Ni$_2$RhAl$_3$ in P4/mmm was studied in r2SCAN meta-GGA, where its wavelength at the reflectance minimum equals 410 nm and its R$_{min}$ at the reflectivity dip equals 35 %.

Within r2SCAN+U, CuHfF$_6$ in C2/m is found to have an energy above the convex hull of 37 meV atom⁻¹, a volumetric mass density of 4.75 g/cm³ and a ΔH$_f$ (incl. SOC) of -3.223 eV atom⁻¹.

NaYMnBr$_6$ in P-31c was studied in r2SCAN+U+rVV10 shifted to the HSE06 gap, where its E$_{onset}$ (direct absorption, α = 1/μm) equals 4.87 eV, its theoretical absorption onset relative to the band gap equals 0.10 eV, its E$_{onset}$ (direct absorption, α = 10/μm) equals 5.36 eV, its direct absorption coefficient at 589 nm equals 0.00 per μm and its ideal solar conversion efficiency of a 0.5 micron thick PV cell without phonon-assisted absorption equals 0.0 %.

Within r2SCAN + SOC, perovskite strontium cerate is found to have a valence-band spin-splitting energy of 0.00 meV, a spin-splitting parameter α of the valence band of 0.00 eV Å, an energy separation of the spin-split conduction bands of 0.00 meV and a k-linear conduction-band spin-splitting coefficient of 0.00 eV Å.